First-principles data

compound	theory	remark	d(C_ads–Ti_surf), shortest [Å]	d(C_ads–Si_surf), shortest [Å]	r(C–C) within the adsorbate [Å]	internal C-H bond length of the adsorbate [Å]
adsorbed CHCHC on Si/Ti-terminated Ti5Si3(0001)	rev-vdW-DF2	the program warned about an electronic state	1.94	1.89	1.41	1.10